Calculated properties

According to r²SCAN+rVV10, Sc9In2N8 [R-3m, No. 166] (non-spin-polarized) has a calculated band gap of 0.00 eV. At the r²SCAN+rVV10 level, In2TiTe4 [I-4, No. 82] shows a ρ_calc of 5.31 g/cm^3, an energy relative to competing phases of 164 meV/atom and an energy of cohesion of 3.33 eV atom⁻¹. At the r²SCAN level, Hf3Pt2CuInSn2 [P3m1] shows a ΔE_f of -0.79 eV atom⁻¹. At the r²SCAN level, a (10-10)-oriented surface of Hf3WC4 [P63/mmc, No. 194] shows a work function Φ of 3.79 eV. At the r²SCAN level, Cs2NaGe3As [P213] shows a ΔE_f of -0.35 eV atom⁻¹. According to r²SCAN, a (111)-oriented surface of Sr16Bi7PdPtSc7O48 [P-1, No. 2] (remark: may be polar) has a surface energy γ of 1.32 J m-2. According to r²SCAN, Y2RuRh [Fm-3m] has a ρ_calc of 8.06 g/cm^3, an energy relative to competing phases of 9 meV/atom, an energy of cohesion of 5.60 eV atom⁻¹ and a total DOS at the Fermi energy of 0.48 per eV per atom. According to r²SCAN, Li12Al13O26 [R-3, No. 148] has a magnetic moment of 0.00 Bohr magnetons per atom. At the r²SCAN level, NaCu3Ge4O12 [Im-3, No. 204] (remark: the magnetic order is undecided) shows a magnetic moment of 0.10 Bohr magnetons per atom. According to HSE06+D3, CaMg3Cd4Ge8N16 [P1, No. 1] has a calculated band gap of 3.05 eV. According to r²SCAN, Hf12O23 [P1] (no spin) has a ρ_calc of 10.08 g/cm^3 and an energy of cohesion of 7.77 eV atom⁻¹. According to r²SCAN, WMnIr2 [P4/mmm, No. 123] has a largest atom-resolved magnetic moment of 3.73 μB, a μ_0M_s of 0.00 T, a magnitude of the spin polarisation of the Fermi-level density of states of 0.00 % and a FM stabilisation energy against the most favourable competing order of -214.3 meV per magnetic atom.